Simulation summary

Formula  Space group  Case  Theory  Result
Cu2InAlSe3S  P1  (100) surface  HSE06, as a correction to r2SCAN+rVV10  ionisation potential at the HSE06 level 5.87 eV; depth of the HSE06 conduction band edge below the vacuum level at the most stable surface 4.24 eV
(312̄) Sc₄HfN₅ surface  C2/m, #12  -  DFT (r2SCAN)  surface energy 1.47 J/m2
chalcopyrite BeSnAs₂  I4̄2d, #122  temperature: 300, doping: 20  scattering in proportion to the density of states in r2SCAN with spin-orbit coupling  thermopower at 300 K for electron doping of 10²⁰ cm⁻³ in the DOS scattering model -44 μV/K; p-type Seebeck coefficient S (10²⁰ cm⁻³, 300 K, DOS-proportional scattering) 47 μV/K
Tb₂Au₂In  P4/mbm, #127  -  r2SCAN+rVV10  enthalpy of formation -0.93 eV atom⁻¹